{"formula": "ZnInGaO4", "sg": "R3m, no. 160", "case": "N_{O}, ordered model, (3 Ga + 1 Zn)-coordinated O site, neutral, 1 unpaired electron", "xc": "HSE06 (partly with r2SCAN force constants) + T-matrix", "remark": "not checked against measurements; leaves out scattering by the defect's spin or reorientation; the real, disordered material conducts heat much less well", "phonon frequency at the scattering resonance [THz]": 2.6}
{"formula": "reaction Ru(PhEt)(chd)* → Ru(chd)* + PhEt* on Ru(0001) precovered with 7.5 NH per nm²", "case": "1.59 nm² cell, PhEt: ethylbenzene, chd: 1,3-cyclohexadiene", "xc": "harmonic transition-state theory on rev-vdW-DF2", "remark": "this method missed its lab check on clean surfaces' barriers; DFT didn't follow the whole path; may be too fast, as any rise to the separated fragments isn't counted", "log10 kf(200 °C) in s⁻¹": -3.4, "log10 kf(300 °C) in s⁻¹": -0.6, "log10 kf(400 °C) in s⁻¹": 1.3, "base-10 logarithm of the reaction probability per incident gas molecule at 300 °C, if not blocked by the layer": -10.6}
{"formula": "beta-Ga2O3", "sg": "C2/m, no. 12", "case": "Au_{Ga}, in its lowest form at each charge", "xc": "r²SCAN", "remark": "the supercell may bias an open shell's anisotropy; not checked against measurements", "lowest principal value of the force dipole tensor at defect charge q = +1, Fermi level at the top of the valence band (positive when it dilates the crystal) [eV]": 3.9, "middle principal elastic dipole moment at charge +1, Fermi level at VBM (sign convention: positive expands the crystal) [eV]": 6.2, "largest principal value of the elastic dipole tensor in charge state +1 with the Fermi level at the VBM (positive for lattice expansion) [eV]": 12.3}
{"formula": "M-phase (P21/c) ZrO2 (-111) film with 3 layers of metal ions and vacuum on both sides", "case": "bare", "xc": "r2SCAN+rVV10", "remark": "not checked against measurements", "effective coordination number in cation layer 1 from the surface, averaged over both faces": 5.8, "effective coordination number in cation layer 2 from the surface, averaged over both faces": 6.8}
{"formula": "the gas-phase dissociative electron attachment e⁻ + Pt(CO)2(CNMe) → Pt(CO)2 + CNMe⁻ (as loosely held pieces)", "case": "CNMe: methyl isocyanide", "xc": "PBE0-D3(BJ)//ωB97X-D3(BJ)", "remark": "not checked against measurements", "0 K thermochemical limit for the reaction [eV]": 1.63}
{"formula": "beta-Si3N4", "sg": "P6_3/m, no. 176", "case": "Re_{Si}, net spin 0 μB at charge -1 and 1 μB at charge -2, in a metastable form at charge -2", "xc": "HSE06", "remark": "one charge is never the lowest (negative U)", "transition level ε(-/2-) measured from the VBM [eV]": 4.99, "transition level ε(-/2-) measured down from the CBM [eV]": 0.78}
{"formula": "Mg(EtCp)2 adsorbed on bare Cu(111)", "case": "coverage 0.67 per nm², intact", "xc": "r2SCAN+rVV10", "remark": "at best metastable, as a reacted form is lower in r2SCAN+rVV10", "shortest adsorbate–surface C–Cu distance [Å]": 2.36, "largest change in magnesium-carbon bond length on adsorption [Å]": 0.043, "largest C-C bond length change upon adsorption [Å]": 0.014}
{"formula": "bixbyite In2O3", "sg": "Ia-3", "case": "interstitial Ag, in the lowest form on its migration path", "xc": "r²SCAN", "remark": "not checked against measurements", "defect relaxation volume in charge state +1 at EF = E_VBM [Å³]": 15.0, "relaxation volume at charge +1, Fermi level at the bottom of the conduction band [Å³]": 20.4}